Computed values

## Si3Ti2Zr3 (Cmcm), under biaxial strain of +0.5% in the (100) plane
r²SCAN results
mean atomic volume: 18.0 Å3/atom

## lanthanum ferrite (LaFeO3) (Imma), under biaxial strain of +1.6% in the (001) plane
HSE06 results
magnetic moment per atom: 1.00 μB/atom
experiment: unstrained LaFeO3 (orthorhombic perovskite, Pnma): saturation moment per atom = 0.0088 μB (single crystal, in a saturating field, weak ferromagnetic moment of canted antiferromagnet)

## CoCr5 (Cmmm)
MEAM (force field) results
mean atomic volume: 11.6 Å3/atom

## Cu7Fe (I4/mmm)
PET-OMat-S (machine-learned potential) results
bulk modulus B0: 141 GPa

## barium orthogermanate (Ba2GeO4) (I4/mmm)
PBEsol results
mean atomic volume: 14.8 Å3/atom

## CaGaInMg5 (C2/c)
HSE06 results
calculated bandgap: 0.00 eV

## CoMnNi6Pt6 (Cm)
MACE-MPA-0 (machine-learned potential) results
frequency of the lowest Γ-point optical mode (negative values denote imaginary frequencies): 41.77 cm⁻¹

## Lu2NbO7Y (Cmcm)
PBEsol results
reciprocal of the direction-averaged inverse hole effective mass: 2.404 m0